| Compound | Symmetry | System | Method | Remark | Result |
|---|---|---|---|---|---|
| B2NbTa(010) surface | Amm2, no. 38 | 8.2 Å thin film | SevenNet-l3i5 (machine-learned potential) | - | E_surf 3.6 J m-2 |
| Ti2S2Se | P-3m1 | sheet, 2 layers | LDA | doubtful | D(E) averaged from about 0.2 eV below to about 0.2 eV above EF 0.684 states/eV per atom |